Simulation summary

mBEEF gives Ti$_{3}$Fe$_{4}$Sn [No. 123] (remark: doubtful: it includes the strain energy of another functional's geometry) a ΔE$_{f}$ of -0.27 eV/atom.
LDA gives Sr$_{3}$Li$_{2}$Fe$_{2}$O$_{5}$Se$_{2}$ [No. 139] (remark: doubtful: it includes the strain energy of another functional's geometry) a ΔE$_{f}$ of -2.19 eV/atom.
r²SCAN predicts that Zr$_{3}$Ti$_{2}$VCu$_{2}$ [No. 5] has a ΔE$_{f}$ of 0.03 eV/atom.
r²SCAN predicts that a two-dimensional crystal of BiOCl has a ΔE$_{f}$ of -1.40 eV/atom.